With hybrid DFT (HSE06), we obtain for interstitial H in a stack of amorphous HfO2 and amorphous SiO2 between TiN(001) electrodes with 1.7 more O per nm² (1.0 Å from the electrode's outer plane at interface 1 (with the amorphous HfO2), 8.6×10¹³ per cm²) (remark: one site in one model; only its sign was checked against measurements) a change in the barrier to electrons at the gate electrode (positive when the effective work function goes up) of -0.07 eV.
With rev-vdW-DF2//r2SCAN+rVV10, we obtain for HF-adsorbed fluorinated m-ZrO2(-111) (rearranged, with surface F, 4.5 HF/nm²) (1.33 nm² cell) (remark: a rebuilt layer, which a real surface needn't reach) a vacuum potential energy step change from the unmodified surface, relative to the deep-slab potential of -0.25 eV.
Calculations on an In atom (with a share of the trapped electrons; neighbours O at 2.19, 2.31, 2.38 and 2.46 Å; nearest metal Zn at 3.14 Å; 3.68 Å from the defect) at interstitial H (charge -1; as a hydroxyl; nearest metals In at 2.5 Å, Zn at 2.7 Å, In at 2.8 Å, In at 2.8 Å and In at 3.1 Å) in amorphous oxide with a metal composition of In:Ga:Zn = 2:1:3 with r2SCAN ΔSCF (remark: not checked against measurements; a learned potential made the glass; it may ionize in a larger cell; metals trap two of the electrons, and in HSE06 such forms are almost never as stable as charge +1; includes a lasting rearrangement of the glass; without the cell's charged background, about 0.2 eV higher per unit of positive charge) yield an indium 3d core-level binding energy minus its mean value in the film without defects of -0.65 eV.
With optB88-vdW//rev-vdW-DF2, we obtain for the reaction HCOOH* → COOH* + H* on Rh(211) (remark: not checked against measurements) a ΔE of reaction with adsorbates at infinite separation of -0.51 eV.